PBE0-1/3 run on Fr2AgBiBr5Cl (I4mm) (remark: doubtful: it includes the strain energy of another functional's geometry) finished: mixing energy relative to Fr2AgBiCl6 and Fr2AgBiBr6 in the Fm-3m structure = 2.025 meV/atom
GAM run on orthorhombic Fr2AgBiBr3Cl3 (Fmm2) (remark: doubtful: it includes the strain energy of another functional's geometry) finished: mixing energy relative to Fr2AgBiCl6 and Fr2AgBiBr6 in the Fm-3m structure = 5.139 meV/atom